DFT results

We ran PBE on LaRe4Si2 [No. 65] and found that its density is 12.67 g/cm³, its energy above competing phases is -35 meV/atom, its cohesive energy is 6.81 eV/atom and its states at Fermi level is 0.71 per eV per atom.
When the H_i defect in ThCl4 [No. 88] is calculated with r2SCAN+rVV10, against HSE06's band edges, the interstitial hydrogen's donor level below the conduction-band bottom is 1.98 eV, the defect's acceptor level, above the valence-band top is 3.41 eV and the defect's deepest level, from the nearer band edge is 1.98 eV.